First-principles data

According to GGA-PBE, ordered Ta₀.₅Nb₀.₅C (P3m1) has a near-Fermi-level density of states (DOS, window half-width ≈ 0.4 eV) of 0.336 states/eV per atom.

According to GGA-PBEsol, W5HfCN5 (P3m1) has a near-Fermi-level density of states (DOS, window half-width ≈ 0.4 eV) of 0.456 states/eV per atom.

According to GFN1-xTB (tight binding), MoSi₇C₈ (R3m) (under an applied pressure of 6 GPa) has a near-Fermi-level density of states (DOS, window half-width ≈ 0.4 eV) of 0.192 states/eV per atom.

At the LAK level, WNbO₄ (P4̄2₁m) shows a near-Fermi-level density of states (DOS, window half-width ≈ 0.4 eV) of 0.343 states/eV per atom.

At the GGA-PBE level, ordered Sn₁.₅Ge₀.₅C (P3m1) shows a near-Fermi-level density of states (DOS, window half-width ≈ 0.4 eV) of 0.193 states/eV per atom.

At the vdW-DF-cx level, PtNi₂GeSi₂ (Pm) shows a near-Fermi-level density of states (DOS, window half-width ≈ 0.4 eV) of 0.294 states/eV per atom.

According to GGA-PBE, NbNi₉Ga₂ (P4/mmm) (under biaxial strain of -2% in the (001) plane) (remark: doubtful: the average over energy may be far from the value at the Fermi level itself, and can even change the other way) has a near-Fermi-level density of states (DOS, window half-width ≈ 0.4 eV) of 0.528 states/eV per atom.

At the GGA-PBEsol level, ordered WGe₀.₅Si₁.₅ (Cmmm) (under an applied pressure of 5 GPa) shows a near-Fermi-level density of states (DOS, window half-width ≈ 0.4 eV) of 0.152 states/eV per atom.

At the WC level, Zr₆BSnSi (P6̄2c) (remark: doubtful) shows a near-Fermi-level density of states (DOS, window half-width ≈ 0.4 eV) of 0.719 states/eV per atom.

According to GGA-PBEsol, LaPt₂Zn (P6₃/mmc) (keeping the LaNi₂Zn lattice) (remark: doubtful: the average over energy may be far from the value at the Fermi level itself, and can even change the other way) has a near-Fermi-level density of states (DOS, window half-width ≈ 0.4 eV) of 0.415 states/eV per atom.

According to LDA, HfTa₂NbN₄ (P3m1) (P3m1 ordering, 20% unlike pairs) has a near-Fermi-level density of states (DOS, window half-width ≈ 0.4 eV) of 0.228 states/eV per atom.

According to GGA-PBE, CoAuTe₄ (P2₁/c) (keeping the CoCuTe₄ lattice) has a near-Fermi-level density of states (DOS, window half-width ≈ 0.4 eV) of 0.516 states/eV per atom.

According to GGA-PBEsol, ZrTa₃Nb₄N₈ (P3m1) (under biaxial strain of +1% in the (0001) plane) has a near-Fermi-level density of states (DOS, window half-width ≈ 0.4 eV) of 0.243 states/eV per atom.

According to GGA-PBEsol, MgZr₄O₈ (R3̄m) (keeping the MgTi₄O₈ lattice) has a near-Fermi-level density of states (DOS, window half-width ≈ 0.4 eV) of 0.273 states/eV per atom.

According to r²SCAN, Co3Pd2Si10 (C2/m) (on the lattice of Co3Ni2Si10) has a near-Fermi-level density of states (DOS, window half-width ≈ 0.4 eV) of 0.179 states/eV per atom.

At the PBE+rVV10L level, CdO (cadmium monoxide) (Fm3̄m) (remark: doubtful) shows a near-Fermi-level density of states (DOS, window half-width ≈ 0.4 eV) of 0.049 states/eV per atom.

At the GGA-PBE level, ZrPtSi (P4222) (+1% uniaxial strain along [100]) shows a near-Fermi-level density of states (DOS, window half-width ≈ 0.4 eV) of 0.662 states/eV per atom.

According to r2SCAN+rVV10, Ru₂Al₉ (P2₁/c) has a near-Fermi-level density of states (DOS, window half-width ≈ 0.4 eV) of 0.354 states/eV per atom.

At the r²SCAN level, Mo₂RuCuAl₈ (Pmm2) (under biaxial strain of -1% in the (001) plane) shows a near-Fermi-level density of states (DOS, window half-width ≈ 0.4 eV) of 0.433 states/eV per atom, an E_strain of 3.654 meV atom⁻¹ and an avg. in-plane stress (+ = tension) of -3.404 GPa.

At the r²SCAN level, TaB2 (P63/mmc) shows a near-Fermi-level density of states (DOS, window half-width ≈ 0.4 eV) of 0.088 states/eV per atom.

According to vdW-DF-C09, NiO (nickel monoxide) (P4/nmm) has a near-Fermi-level density of states (DOS, window half-width ≈ 0.4 eV) of 0.839 states/eV per atom.

At the LDA level, SbB₅N₆ (Amm2) (keeping the AlB₅N₆ lattice) shows a near-Fermi-level density of states (DOS, window half-width ≈ 0.4 eV) of 0.281 states/eV per atom.

According to LDA, TiSn₃Se₈ (C2/m) (remark: doubtful) has a near-Fermi-level density of states (DOS, window half-width ≈ 0.4 eV) of 0.254 states/eV per atom.

According to GGA-PBEsol, Ba₃EuSi₈ (Cmmm) has a near-Fermi-level density of states (DOS, window half-width ≈ 0.4 eV) of 0.699 states/eV per atom, a spin polarisation of the electronic states near the Fermi level of 27.25 % and a maximum spin magnetic moment on a single atom of 6.520 μB.